Simulation summary

optB88-vdW predicts that monoclinic LuAlBr<sub>6</sub> (space group C2, #5) has a harmonic average of the effective mass of holes over crystal directions of 1.316 m_0 and a highest Γ-point phonon frequency of the simulation cell of 286.0 1/cm.
MACE-MPA-0 (machine-learned potential) predicts that tetragonal SrZn<sub>2</sub>Al<sub>2</sub> (space group P4/mmm, #123) has an elastic stiffness coefficient c<sub>44</sub> of 44.18 GPa, a VRH Poisson's ratio of 0.231, a longitudinal wave velocity of the polycrystalline aggregate of 4.803 km/s, a speed of sound (shear waves, polycrystal) of 2.842 km/s and a Debye temperature from elastic constants of 340.2 K.
DFT-PBEsol predicts that orthorhombic ordered Ba<sub>0.5</sub>Sr<sub>0.5</sub>Ag<sub>2</sub>GeSi (space group Amm2, #38) (under biaxial strain of +1.5% in the (001) plane) has a lowest zone-center optical phonon frequency (negative if imaginary) of 47.26 1/cm.
DFT (LDA) gives tetragonal ScGaAlN<sub>3</sub> (space group I4mm, #107) (at p = 7.5 GPa) an average volume per atom of 9 A^3/atom.